DFT results

2H-MoS2, sulfur divacancy (V_S–V_S), 2H stacking, cell parameters taken from experiment, defect charge 0 | DFT-r2SCAN (remark: such values missed their lab check, which had only other elements) | initial-state Mo 3d core-level binding energy shift relative to the pristine crystal for an atom 1.6 Å from the defect center: -0.03 eV | initial-state E_B(defective) − E_B(pristine) for Mo 3d, averaged over 2 atoms 1.7 Å from the defect center: -0.03 eV | initial-state E_B(defective) − E_B(pristine) for S 2p, averaged over 12 atoms 3.4 Å from the defect center: 0.10 eV | initial-state S 2p core-level binding energy shift relative to the pristine crystal for an atom 5.0 Å from the defect center: -0.01 eV